Crystal & Symmetry & Functional & Remark & E$_f$ [eV atom⁻¹] \\
\hline
Sr4Te3Se5 & P1 & rev-vdW-DF2 & doubtful: it includes the strain energy of another functional's geometry & -1.28 \\